Formula & Symmetry & Theory & Result \\
\hline
YCoSn3 & Cmmm & r2SCAN meta-GGA & absolute local spin moment on Co including SOC 0.27 μB \\
EuMgPb2 & P4/mmm & r2SCAN meta-GGA & absolute local spin moment on Eu including SOC 6.86 μB \\